1. AgGaMg2S4 (space group I-42m): an optimally tuned hybrid (PBE-based, with a spin-orbit correction) theoretical excess of the least direct gap over the band gap, by the optimally tuned hybrid 0.06 eV
2. NOTi8 (space group P4/mmm): r2SCAN meta-GGA volume 14.2 Å³ per atom
3. S3Sc2 (space group Fddd): r2SCAN meta-GGA bulk modulus 62 GPa
4. C16RuTa8Ti7 (30-2) (space group P-1): r2SCAN meta-GGA work function 3.74 eV
5. Ca6O8Zr (space group Fm-3m): HSE06 hybrid DFT formation energy -3.14 eV per atom
6. Ag5Al5Ba2 (space group Cmmm): r2SCAN meta-GGA theoretical band gap 0.00 eV
7. Ca2(Se2O5)(SeO3) (space group P-1): r2SCAN meta-GGA volume 15.1 Å³ per atom
8. BaPt5 (space group P6/mmm), interstitial H atom: r²SCAN+rVV10 binding energy of one added H atom -0.08 eV, volume that one added H atom takes up 4.1 Å³, change of the cell's net moment with one H atom added 0.00 μB
9. C2HfTi2 (10-1) (space group C2/c), slab: large: the study of adsorption in BEEF-vdW (on RPBE's structures) spread of the adsorption energy of Cl over BEEF-vdW's ensemble 0.25 eV
10. CrB-type NiZr (010): r2SCAN meta-GGA (remark: on (010), with the saddle 0.36 eV below the gas) barrier to splitting gaseous NH3 in r2SCAN 0.00 eV
11. Ag2Ga2Te3Se (space group C2): r²SCAN+rVV10 bulk modulus 51 GPa
12. ordered Ba0.2Sr0.8O (space group C2/m): HSE06 with spin-orbit coupling where it matters, at 300 K density-of-states mass of the electrons in HSE06 0.74 mₑ
13. Sr3Ga2O6 (space group R-3c): r2SCAN meta-GGA (remark: with most of the surface rearranged) mean surface energy of the equilibrium shape 1.05 J/m², share of the equilibrium shape on its main form of face 30 %, flatness of the equilibrium shape 1.01, elongation of the equilibrium shape 1, sphericity of the equilibrium shape 0.947, formation energy of a 5 nm particle -2.509 eV per atom
14. Mg16O24Sr7Tl (space group Fmmm): r2SCAN meta-GGA largest atomic moment 0.20 μB, magnetisation 0.00 T, lead of parallel spins over the best other order -1 meV per magnetic atom
15. CdNa2S4Sn (space group Pmn2_1): r2SCAN meta-GGA net magnetic moment 0.00 μB per atom
16. B2Cu5Zr (103) (space group Immm): RPBE adsorption energy of N by RPBE -1.40 eV
17. Ge5Te7 (001) (space group C2/m): r²SCAN+rVV10 surface energy 0.22 J/m²
18. Al2Ba2Mg15 (space group R-3m): r²SCAN+rVV10 volume 25.2 Å³ per atom
19. TmAgTe2 (space group P-3m1), (0001) surface: r²SCAN+rVV10 surface energy 0.55 J/m²
20. Sr6PbO8 (space group Fm-3m): the study of doping limits (r²SCAN, against HSE06's band edges) n-type doping limit below the conduction-band bottom -0.13 eV, p-type doping limit above the valence-band top 1.75 eV
21. BeZnSi2As4 (space group I-42m): HSE06 hybrid DFT volume 20.1 Å³ per atom
22. AlAsIn2Se3 (space group Cm): HSE06+D3 net magnetic moment 0.00 μB per atom
23. CO2 (11-20) (space group R-3c): r²SCAN+rVV10 surface energy 0.14 J/m²
24. Bi2Se4Sn (space group R-3m): r²SCAN+rVV10 exfoliation energy 18.8 meV/Å², exfoliation energy without the dispersion term 3.99 meV/Å²
25. BaO4W-II: r2SCAN meta-GGA formation energy -2.84 eV per atom [measured: BaO4W (I41/a): formation enthalpy = -407 kcal/mol (298 K)]
26. ClO3ScSe (space group Pnma): r²SCAN+rVV10 formation energy -2.16 eV per atom
27. CsHg(NO3)Cl2 (space group P63/mmc), (0001) surface: r²SCAN+rVV10 semilocal ionisation energy 6.11 eV, semilocal electron affinity 2.51 eV
28. BaGa2Pd3 (20-21) (space group P6/mmm): r2SCAN meta-GGA work function 3.33 eV
29. Ge5Pt2 (space group C2/c): DFT-LDA formation energy -0.28 eV per atom
30. Ni8Zn (211) (space group I4/mmm): r2SCAN meta-GGA work function 4.41 eV
31. CuEr4Pd3 (211) (space group Im-3m): r2SCAN meta-GGA work function 3.20 eV
32. AlMg15 (space group P-6m2): r2SCAN meta-GGA theoretical band gap 0.00 eV